Computed values

We ran PBE0-D3(BJ)/SMD//B3LYP-D4 with no outer waters and a literature proton hydration energy on the dissociation of [MoO<sub>2</sub>(C<sub>4</sub>H<sub>4</sub>O<sub>6</sub>)(OH)(H<sub>2</sub>O)]⁻ into [MoO<sub>2</sub>(C<sub>4</sub>H<sub>3</sub>O<sub>6</sub>)(OH)(H<sub>2</sub>O)]²⁻ and H⁺ in water (ligand, in any protonation state: L-tartrate) (remark: the same calculation in ωB97M-V/SMD missed its lab check; the method's mean absolute error on like measurements is 4.1 log units) and found that its pKa at 25 °C is 4.1.
When the acid dissociation C<sub>2</sub>H<sub>7</sub>O<sub>7</sub>P<sub>2</sub>⁻ ⇌ C<sub>2</sub>H<sub>6</sub>O<sub>7</sub>P<sub>2</sub>²⁻ + H⁺ in aqueous solution (ligand, in any protonation state: 1-hydroxyethane-1,1-diphosphonate) is calculated with ωB97M-V/SMD//B3LYP-D4 with no outer waters and a literature proton hydration energy (remark: this method missed its lab check; the method's mean absolute error on like measurements is 3.0 log units), the pKa at 25 °C is 4.6 and the standard Gibbs energy of reaction at 25 °C is 26.5 kJ/mol.
When the aqueous-phase deprotonation step [NiF<sub>2</sub>(H<sub>2</sub>O)<sub>4</sub>] → [NiF<sub>2</sub>(OH)(H<sub>2</sub>O)<sub>3</sub>]⁻ + H⁺ is calculated with ωB97M-V/SMD//B3LYP-D4 with 12 explicit outer waters (remark: this method missed its lab check; the method's mean absolute error on like measurements is 1.6 log units), the pKa at 25 °C is 10.6 and the standard Gibbs energy of reaction at 25 °C is 60.5 kJ/mol.
When the aqueous equilibrium [Ce(C5H7O2)(H2O)7]²⁺ ⇌ [Ce(C5H7O2)(OH)(H2O)5]⁺ + H2O + H⁺ (ligand, in any protonation state: acetylacetonate) is calculated with LC-ωPBE-D3(BJ)/SMD//B3LYP-D4 with no outer waters and a literature proton hydration energy (remark: the same calculation in ωB97M-V/SMD missed its lab check; the method's mean absolute error on like measurements is 4.1 log units), the pKa at 25 °C is 12.4.
When the aqueous equilibrium [Cu(C5H7O2)(H2O)] ⇌ [Cu(C5H7O2)(OH)]⁻ + H⁺ (ligand, in any protonation state: acetylacetonate) is calculated with r2SCAN-D4/SMD//B3LYP-D4 with 12 explicit outer waters (remark: the same calculation in ωB97M-V/SMD missed its lab check; the method's mean absolute error on like measurements is 2.6 log units), the pKa at 25 °C is 7.7.
When the aqueous-phase deprotonation step [WO(O<sub>2</sub>)<sub>2</sub>(H<sub>2</sub>O)<sub>2</sub>] → [WO(O<sub>2</sub>)<sub>2</sub>(OH)(H<sub>2</sub>O)]⁻ + H⁺ (ligand, in any protonation state: peroxide) is calculated with DLPNO-CCSD(T)/CBS//B3LYP-D4 plus ωB97M-V/SMD solvation with no outer waters and a literature proton hydration energy (remark: the same calculation in ωB97M-V/SMD missed its lab check; the method's mean absolute error on like measurements is 4.4 log units), the pKa at 25 °C is -2.3.
When [Ru(NH<sub>3</sub>)<sub>4</sub>(H<sub>2</sub>O)<sub>2</sub>]²⁺(aq) ⇌ [Ru(NH<sub>3</sub>)<sub>4</sub>(OH)(H<sub>2</sub>O)]⁺(aq) + H⁺(aq) is calculated with r2SCAN-D4/SMD//B3LYP-D4 with 12 explicit outer waters (remark: the same calculation in ωB97M-V/SMD missed its lab check; the method's mean absolute error on like measurements is 2.6 log units), the pKa at 25 °C is 6.0.
When the aqueous speciation reaction [Ti(C<sub>2</sub>H<sub>3</sub>O<sub>2</sub>)(OH)<sub>3</sub>(H<sub>2</sub>O)] + H<sub>2</sub>O = [TiO(C<sub>2</sub>H<sub>3</sub>O<sub>2</sub>)(OH)<sub>2</sub>(H<sub>2</sub>O)<sub>2</sub>]^- + H^+ (ligand, in any protonation state: acetate) is calculated with ωB97M-V/SMD//B3LYP-D4 with 12 explicit outer waters plus a DLPNO-CCSD(T) correction found without them (remark: the same calculation in ωB97M-V/SMD missed its lab check; the method's mean absolute error on like measurements is 1.9 log units), the pKa at 25 °C is 2.7.
When the acid ionization [Cu(OH)(H2O)](aq) ⇌ H⁺(aq) + [Cu(OH)2]⁻(aq) is calculated with PBE0-D3(BJ)/SMD//B3LYP-D4 with no outer waters and a literature proton hydration energy (remark: the same calculation in ωB97M-V/SMD missed its lab check; the method's mean absolute error on like measurements is 4.1 log units), the pKa at 25 °C is 11.0.
We ran PBE0-D3(BJ)/SMD//B3LYP-D4 with 12 explicit outer waters on [MoF(H<sub>2</sub>O)<sub>5</sub>]²⁺(aq) ⇌ [MoF(OH)(H<sub>2</sub>O)<sub>4</sub>]⁺(aq) + H⁺(aq) (remark: the same calculation in ωB97M-V/SMD missed its lab check; the method's mean absolute error on like measurements is 2.2 log units) and found that its pKa at 25 °C is 5.0.
When the aqueous speciation reaction [Si(C<sub>2</sub>H<sub>3</sub>O<sub>2</sub>)<sub>2</sub>(OH)<sub>2</sub>] + H<sub>2</sub>O = [Si(C<sub>2</sub>H<sub>3</sub>O<sub>2</sub>)<sub>2</sub>(OH)<sub>3</sub>]^- + H^+ (ligand, in any protonation state: acetate) is calculated with ωB97M-V/SMD//B3LYP-D4 with no outer waters and a literature proton hydration energy (remark: this method missed its lab check; the method's mean absolute error on like measurements is 4.1 log units), the pKa at 25 °C is 1.9 and the standard Gibbs energy of reaction at 25 °C is 10.8 kJ/mol.
When the aqueous-phase reaction WO<sub>2</sub>(H<sub>3</sub>SiO<sub>4</sub>)(OH)(H<sub>2</sub>O)<sub>2</sub> → WO<sub>3</sub>(H<sub>3</sub>SiO<sub>4</sub>)⁻ + 2 H<sub>2</sub>O + H⁺ (ligand, in any protonation state: silicate) is calculated with r2SCAN-D4/SMD//B3LYP-D4 with no outer waters and a literature proton hydration energy (remark: the same calculation in ωB97M-V/SMD missed its lab check; the method's mean absolute error on like measurements is 4.0 log units), the pKa at 25 °C is 2.5.